First-principles data

Ga<sub>3</sub>AlPSb<sub>3</sub> (Pmm2, No. 25)
functional: hybrid DFT (HSE06)
remark: without LO-TO splitting
highest zone-center phonon frequency: 376 cm⁻¹

VGa (Cmcm), on the lattice of TaGa
functional: MACE-MPA-0 (machine-learned potential)
remark: without LO-TO splitting
highest zone-center phonon frequency: 205 cm⁻¹

TiNbNi<sub>2</sub>Zn<sub>2</sub> (P-3m1, No. 164)
functional: PET-OMAD-S (machine-learned potential)
remark: without LO-TO splitting
highest zone-center phonon frequency: 319 cm⁻¹

Ba6SiGeO2 (Imm2), at 2 GPa
functional: DFT-PBEsol
remark: without LO-TO splitting
highest zone-center phonon frequency: 331 cm⁻¹

SnSi<sub>3</sub> (Pmmn, No. 59), -2.25% biaxial strain in the (010) plane
functional: GFN1-xTB (tight binding)
remark: without LO-TO splitting
highest zone-center phonon frequency: 506 cm⁻¹

BaCd<sub>2</sub>AuZn (I4mm, No. 107)
functional: DFT-PBEsol
remark: without LO-TO splitting
highest zone-center phonon frequency: 161 cm⁻¹

TiAgF<sub>6</sub> (P-1, No. 2), +1% biaxial strain in the (001) plane
functional: MACE-MPA-0 (machine-learned potential)
remark: without LO-TO splitting
highest zone-center phonon frequency: 602 cm⁻¹

Lu<sub>10</sub>CuAu (I4/mmm, No. 139)
functional: PET-OMat-S (machine-learned potential)
remark: without LO-TO splitting
highest zone-center phonon frequency: 105 cm⁻¹